Computed values

formula, space group, functional, remark, formation energy from the elements [eV atom⁻¹]
hexagonal Co2MoVP4, #187, r2SCAN meta-GGA, doubtful: it includes the strain energy of another functional's geometry, -0.63